1. a-Co91Ta5Zr4 (at.%): r²SCAN (remark: a learned potential made the glass; some cells are partly ordered) harmonic lattice specific heat CV at 100 K 0.215 J/(g K), harmonic lattice specific heat CV at 150 K 0.285 J/(g K), harmonic lattice specific heat CV at 200 K 0.319 J/(g K), harmonic lattice specific heat CV at 250 K 0.338 J/(g K), harmonic lattice specific heat CV at room temperature 0.349 J/(g K), harmonic lattice specific heat CV at 400 K 0.360 J/(g K)
2. melt-quenched amorphous Ge29Si35Se36 (at.%): r2SCAN+rVV10 (remark: a learned potential made the glass) harmonic lattice specific heat CV at 500 K 0.403 J/(g K), harmonic lattice specific heat CV at 600 K 0.408 J/(g K)